Simulation summary

dhcp Co (P63/mmc), (0001) surface, 9.9 Å film; GGA-PBEsol; density of states within about 0.2 eV of the Fermi level 0.948 states/eV per atom; spin polarisation near the Fermi level -66.60 %; largest spin moment on one atom 1.661 μB
WMoB<sub>2</sub>(100) slab (I-4m2), slab thickness = 4.7 Å; GGA-PBEsol; density of states within about 0.2 eV of the Fermi level 0.641 states/eV per atom